First-principles data

Formula, Space group, Method, Formation energy [eV per atom]
SmZnPO, No. 166, DFT (r2SCAN), -2.07